## Co2As2O5 (space group #2)
r2SCAN+U results
oxygen 2p occupation number per atom: 5.1
band center ε_2p − E_VBM of occupied O states: -3.87 eV

## KAuCO3 (space group #73)
r²SCAN results
m*h,b: 0.46 m_e
a-axis hole effective mass: 3.8 m_e
effective hole mass along the crystallographic c axis: 29 m_e